Q: What does r2SCAN+rVV10 give for NaF(100) on a SrS(100) substrate?
A: The ideal work of separation (W_sep) is 0.343 J m⁻², the minimum interfacial distance is 2.72 Å and the interface dipole potential is -0.941 eV.

Task: estimate the r2SCAN+rVV10 result for LiCl(100) on a MgTi2O5(110) substrate.
Answer: ideal work of separation (W_sep) 0.577 J m⁻², minimum interfacial distance 1.96 Å and interface dipole potential -0.0456 eV

Q: What does r2SCAN+rVV10 give for Mo(100) on a HfSiO4(110) substrate, fit 3 (remark: this method failed a lab check: work of separation)?
A: The ideal work of separation (W_sep) is 1.58 J m⁻².

Q: What does r2SCAN+rVV10 give for P63/mmc Zr(0001) on Fm-3m HfO2(111) (remark: this method failed a lab check: work of separation)?
A: The ideal work of separation (W_sep) is 1.88 J m⁻².

Task: estimate the r2SCAN+rVV10 result for VN(100) on a Mg2Si(110) substrate (remark: this method failed a lab check: work of separation).
Answer: ideal work of separation (W_sep) 1.11 J m⁻²

Task: estimate the r2SCAN+rVV10 result for P63/mmc MoTe2(0001) on Cmcm Al2TiO5(010).
Answer: ideal work of separation (W_sep) 0.366 J m⁻², minimum interfacial distance 3.09 Å and interface dipole potential -0.234 eV

Q: What does r2SCAN+rVV10 give for Nb3Pt(100) on a CdF2(110) substrate, fit 3 (remark: this method failed a lab check: work of separation)?
A: The ideal work of separation (W_sep) is 2.29 J m⁻².

Q: What does r2SCAN+rVV10 give for 1T'-MoTe2(001) on a ZnSnF6(01-12) substrate (remark: this method failed a lab check: work of separation)?
A: The ideal work of separation (W_sep) is 0.199 J m⁻².

Q: What does r2SCAN+rVV10 give for CaF2(111) on a CaO2(001) substrate?
A: The ideal work of separation (W_sep) is 0.560 J m⁻², the minimum interfacial distance is 2.33 Å and the interface dipole potential is 0.141 eV.

Task: estimate the r2SCAN+rVV10 result for Fm-3m Li3Sb(100) on I4/mmm Ca4Sb2O(001).
Answer: ideal work of separation (W_sep) 0.983 J m⁻², minimum interfacial distance 2.93 Å and interface dipole potential 0.384 eV

Task: estimate the r2SCAN+rVV10 result for Ba2Nb5O9(001) on a tetragonal BaTiO3(100) substrate (remark: this method failed a lab check: work of separation).
Answer: ideal work of separation (W_sep) 2.94 J m⁻²

Task: estimate the r2SCAN+rVV10 result for Hf3Te2(001) on a NaBr(100) substrate (remark: this method failed a lab check: work of separation).
Answer: ideal work of separation (W_sep) 0.223 J m⁻²

Task: estimate the r2SCAN+rVV10 result for Ba3SnO(100) on a LiF(100) substrate (remark: this method failed a lab check: work of separation).
Answer: ideal work of separation (W_sep) 0.319 J m⁻²

Task: estimate the r2SCAN+rVV10 result for SrF2(111) on a KInTe2(110) substrate.
Answer: ideal work of separation (W_sep) 0.227 J m⁻², minimum interfacial distance 2.80 Å and interface dipole potential 0.101 eV

Task: estimate the r2SCAN+rVV10 result for TaB(010) on a NbB(010) substrate, fit 2.
Answer: ideal work of separation (W_sep) 8.31 J m⁻², minimum interfacial distance 2.55 Å and ΔΦ (TaB relative to NbB) 0.272 eV

Q: What does r2SCAN+rVV10 give for TaSi2(10-11) on a GaF3(01-12) substrate, fit 2 (remark: this method failed a lab check: work of separation)?
A: The ideal work of separation (W_sep) is 1.02 J m⁻².